Simulation summary

compound & symmetry & functional & interband ε2 (0.5 eV) & interband ε2 (0.75 eV) & interband ε2 (1 eV) & interband ε2 (1.25 eV) & interband ε2 (1.5 eV) & interband ε2 (2 eV) \\
\hline
Mg$_3$Ga$_3$Sn & P6$_3$/m, hexagonal & r2SCAN meta-GGA & 166 & 121 & 87 & 69 & 55 & 29 \\
Ti$_2$PdP$_2$ & P6$_3$/mmc, hexagonal & r2SCAN meta-GGA & 57 & 48 & 36 & 29 & 25 & 17 \\